Simulation summary

an O vacancy near the SiO2/4H-SiC interface on the polar basal-plane faces (3.1 Å into the amorphous SiO2 from interface 1, the Si face, (0001), of 4H-SiC against SiO2, total charge 0, reaction: Si-Si + HF → Si-F + H-Si) was studied in r²SCAN+rVV10 (remark: one path at one site in one model; not checked against measurements), where its formation energy of the initial state from the neutral site and gas-phase HF equals 0.06 eV, its apparent activation energy relative to the separated neutral site and gas-phase HF equals 0.63 eV and its E_FS relative to neutral site + HF(g) equals -1.80 eV.
Within HSE06 on r²SCAN geometries, an O atom (bonded to 2 Ga and 1 Zn; to 2 Ga without the defect; 3.13 Å from the defect) at interstitial H (charge -1; as H on metal; nearest metals Zn at 1.7 Å, Ga at 1.7 Å, Ga at 3.2 Å, Ga at 3.3 Å and Ga at 3.4 Å) in a-GaZnO (Ga:Zn = 2:1) (remark: such values missed their lab check; a learned potential made the glass; usually not the lowest form at this charge; includes a lasting rearrangement of the glass) is found to have a ¹⁷O C_Q of 5.41 MHz.
N on O's site next to S on O's site in β-Ga2O3 [C2/m] (charge +3, on the O site with 3 Ga at 1.84 to 1.94 Å) was studied in DFT (r2SCAN), where its Bader atomic charge at a single O site (distance to defect centre: 3.3 Å) equals -1.30 e, its Bader atomic charge at a single Ga site (distance to defect centre: 3.4 Å) equals 1.98 e, its Bader atomic charge at a single O site (distance to defect centre: 3.4 Å) equals -1.28 e, its Bader atomic charge at a single Ga site (distance to defect centre: 3.5 Å) equals 1.94 e, its Bader atomic charge at a single O site (distance to defect centre: 3.6 Å) equals -1.29 e and its Bader atomic charge at a single O site (distance to defect centre: 3.8 Å) equals -1.30 e.
An O atom (bonded to 1 H at 0.97 Å, 3 Zn at 2.07 to 2.27 Å and 1 In at 2.39 Å; bonded to the added H; 7.0 Å into the amorphous InGaZn4O7 from the interface) at N on O's site with added H (charge +5; spin moment 1 μB; 6.7 Å into the amorphous InGaZn4O7 from the interface) in a stack of Al2O3 on InGaZn4O7 (both amorphous) was studied in HSE06 ΔSCF (remark: atoms' shifts narrowly missed their lab check; one small model of the interface; the mean of any spin-split line; includes a wider rearrangement of the stack; an unsure alignment; atoms move off their sites), where its O 1s core-level shift relative to the same atom in the defect-free structure equals 2.82 eV.
the elementary step SiH3CH3* → SiH2CH3* + H* on CoSi(100) (Co/Si termination, PF3 precoverage 4.3 nm⁻²) (1.17 nm² surface supercell) was studied in rev-vdW-DF2, where its Si–H distance in the transition state, breaking bond equals 2.32 Å, its magnitude of the TS imaginary frequency with the slab atoms held fixed equals 367 cm-1, its Bader charge on the adsorbate in the transition state (net) equals 0.08 e and its ΔZPE‡ (forward) equals -0.07 eV.
initially bare tetragonal SrTiO3(001), TiO2-ended, after adsorbing 2.5 HCl per nm² (1.21 nm² cell) was studied in r²SCAN+rVV10, where its no. of broken back bonds (whole cell) equals 0.
Within r²SCAN ΔSCF on r²SCAN+rVV10 geometries, an Al atom (in C4H10AlO4; bonded to 2 O, and to 3 O of the surface) of the adsorbed product of the step O-AlMe(OiPr)* + O3 → O-Al(OiPr)(OOOMe)* (earlier: AlMe2(OiPr) monomer binds at O-H and loses Me as CH4) on (0001)-oriented α-Al2O3 with its surface hydroxylated to 15.3 bridging OH per nm² (surface coverage 0.73 nm⁻²) (remark: its lab check passed, but had no case like this; the product may have lower forms) is found to have an Al 2p3/2 BE shift from the substrate signal of 0.33 eV, an Al 2p3/2 core-level shift excluding final-state screening, relative to the same line of the substrate of 0.06 eV and a final-state relaxation term in BE(Al 2p3/2) − BE(substrate Al 2p3/2) of 0.27 eV.
Within DFT (PBEsol), the band of the antisymmetric Hf-N stretch of N bonded to two C and Hf (mixed with the rock of CH3 bonded to N; symmetric N-C stretch of CH3 bonded to N; one mode per cell) at the reacting site after the step La-O-H* + Hf(NMe2)4 → La-O-Hf(NMe2)3* + HNMe2 (earlier: LaCp3 binds at O-H and loses Cp as CpH, then H2O replaces the grafted group's Cp with OH, releasing CpH (twice)) on α-cristobalite SiO2(101) slab bearing 4.9 single silanols (≡Si-OH) per square nanometer of surface (1.6 nm² supercell) (remark: not checked against measurements; another conformer than in r2SCAN+rVV10; other bonds also changed, which the equation doesn't show; the product may have lower forms; rough, from few k-points) is found to have an integrated IR absorption intensity per cell, summed over both in-plane polarisations of 39 km/mol.
wurtzite AlN with Li on 2.08% of the cation sites and Si on 4.17% of the cation sites (stress-free, one quasi-random Al45Si2LiN48 cell, uniform polarization reversal through the layered hexagonal structure) was studied in DFT (r2SCAN) (remark: not checked against measurements), where its ferroelectric switching barrier equals 231.8 meV per formula unit, its total energy change on polarization reversal with the dopant configuration frozen equals -0.5 meV per formula unit and its c-axis spontaneous polarization, half the polarization change on switching equals 135.1 μC cm⁻².
Within DFT (r2SCAN), NbN (niobium nitride) [Fm-3m, cubic] ([100] compression with full transverse and shear relaxation) (remark: in r2SCAN the structure is unstable, or nearly so, even before it's strained) is found to have a transverse strain perpendicular to the loading direction and to [010] at 0.8% compressive strain of 0.1 %, a transverse strain perpendicular to the loading direction and to [010] at 2% compressive strain of 0.4 %, a transverse strain perpendicular to the loading direction and to [010] at 4% compressive strain of 0.8 %, a transverse strain perpendicular to the loading direction and to [010] at 6% compressive strain of 1.2 %, a transverse strain perpendicular to the loading direction and to [010] at 8% compressive strain of 1.8 % and a transverse strain perpendicular to the loading direction and to [010] at 10% compressive strain of 2.4 %.
Ir replacing Zr (Ir_Zr) in monoclinic zirconium dioxide [P21/c, monoclinic] (total spin moment of 1 μB in the 0 charge state and 0 μB in the -1 charge state) was studied in hybrid DFT (HSE06) (remark: such energies were too low in their lab check), where its vertical luminescence energy for conduction-band electron capture, initial defect charge 0 equals 1.87 eV and its vertical absorption energy for exciting an electron from the defect at charge -1 to the conduction band equals 3.51 eV.
Within HSE06 on r²SCAN geometries, an O atom (bonded to 4 Zn; 3.10 Å from the defect) at two interstitial H from a split H2 (charge 0; as one H on metal and a hydroxyl; the metals nearest to either H are Zn at 1.6 Å, Zn at 1.7 Å, Zn at 2.5 Å, Zn at 2.5 Å and In at 2.7 Å) in a-InZnO (In:Zn = 1:3) (remark: such values missed their lab check; a learned potential made the glass; includes a lasting rearrangement of the glass) is found to have a ¹⁷O C_Q of 1.78 MHz.